Calculated properties

* Al3Ni2 (P-3m1), vacancy-assisted Ge migration, starting from Ge_Ni + V_Ni, lowest-energy pair with Ge moved to the Al site: r2SCAN meta-GGA (remark: this method missed its lab check; an upper bound) activation energy of diffusion at a fixed vacancy concentration 2.69 eV
* Si2W (I4/mmm), vacancy-assisted Fe migration, substitutional on the W site, paired with V_W: PBEsol on r²SCAN geometries (remark: the same calculation in r2SCAN missed its lab check; may not be converged with the cell's size; an upper bound) activation energy of diffusion at a fixed vacancy concentration 6.64 eV
* ScAl (Pm-3m), Nb migration by the vacancy mechanism, on Sc's site, paired with a vacancy of Sc: PBEsol on r²SCAN geometries (remark: the same calculation in r2SCAN missed its lab check; the whole cell distorts, so it may depend on the cell's size) activation energy of diffusion at a fixed vacancy concentration 1.68 eV
* Ti5Si3 (P63/mcm), Cr migration by the vacancy mechanism, on Ti's site, paired with a vacancy of Ti: optB86b-vdW on r²SCAN geometries (remark: the same calculation in r2SCAN missed its lab check) activation energy of diffusion at a fixed vacancy concentration 2.99 eV
* CMo2 (Pbcn), vacancy-assisted Ir migration, on the Mo site, paired with a V_Mo, axes a < c < b: PBEsol on r²SCAN geometries (remark: the same calculation in r2SCAN missed its lab check) activation energy of diffusion at a fixed vacancy concentration 2.35 eV
* AlRu (Pm-3m), vacancy-assisted Sb migration, substitutional on the Al site, paired with V_Al: r2SCAN meta-GGA (remark: this method missed its lab check; a structure wasn't relaxed in its final electronic state; the vacancy wasn't relaxed in its final electronic state) activation energy of diffusion at a fixed vacancy concentration 3.33 eV
* MoP (P-6m2), Cd migration by the vacancy mechanism, on Mo's site, paired with a vacancy of Mo: PBEsol on r²SCAN geometries (remark: the same calculation in r2SCAN missed its lab check; a structure wasn't relaxed in its final electronic state; a saddle isn't fully relaxed) activation energy of diffusion at a fixed vacancy concentration 3.80 eV
* B2Hf (P6/mmm), vacancy-assisted Nb migration, substitutional on the Hf site, paired with V_Hf: r2SCAN meta-GGA (remark: this method missed its lab check; may not be converged with the cell's size) activation energy of diffusion at a fixed vacancy concentration 6.74 eV
* Al3Ru2 (I4/mmm), vacancy-assisted Rh migration, substitutional on the Ru site, paired with V_Ru: RPBE on r²SCAN geometries (remark: the same calculation in r2SCAN missed its lab check; an upper bound) activation energy of diffusion at a fixed vacancy concentration 2.93 eV
* RuSi (Pm-3m), vacancy-assisted Ir migration, substitutional on the Si site, paired with V_Si: optB86b-vdW on r²SCAN geometries (remark: the same calculation in r2SCAN missed its lab check; an upper bound) activation energy of diffusion at a fixed vacancy concentration 1.52 eV
* Al3Nb (I4/mmm), vacancy-assisted La migration, substitutional on the Al site, paired with V_Al: r2SCAN meta-GGA (remark: this method missed its lab check) activation energy of diffusion at a fixed vacancy concentration 1.27 eV
* AlRh (Pm-3m), vacancy-assisted Zn migration, substitutional on the Rh site, paired with V_Rh: r2SCAN meta-GGA (remark: this method missed its lab check; an upper bound) activation energy of diffusion at a fixed vacancy concentration 3.46 eV
* Si2Zr (Cmcm), vacancy-assisted Bi migration, on Si's site, paired with a Si vacancy, axes c < a < b: PBEsol on r²SCAN geometries (remark: the same calculation in r2SCAN missed its lab check) activation energy of diffusion at a fixed vacancy concentration 0.56 eV
* CNTi2 (I4_1/amd), vacancy-assisted Ni migration, atomically ordered alloy, impurity substituting for titanium and paired with a vacant titanium site: r2SCAN meta-GGA (remark: this method missed its lab check) activation energy of diffusion at a fixed vacancy concentration 3.48 eV
* NNb2 (P-31m), vacancy-assisted Ga migration, substitutional on the Nb site, paired with V_Nb: optB86b-vdW on r²SCAN geometries (remark: the same calculation in r2SCAN missed its lab check) activation energy of diffusion at a fixed vacancy concentration 2.71 eV
* Ni2Si (Pnma), vacancy-assisted Sb migration, Sb on an Ni site next to an Ni vacancy, the lowest-energy complex having Sb shifted to Si's site, axis order b < a < c: PBEsol on r²SCAN geometries (remark: the same calculation in r2SCAN missed its lab check; an upper bound) activation energy of diffusion at a fixed vacancy concentration 0.93 eV